Simulation summary

Crystal, Space group, Functional, Remark, Result
Sn3SiGe4, Cm, LDA, -, D(E) averaged from about 0.2 eV below to about 0.2 eV above E_F 0.108 states/eV per atom
InAl2As2Sb, Cm, MACE-MPA-0+D3(BJ) (machine-learned potential), without LO-TO splitting, top zone-centre optical mode 351 cm^-1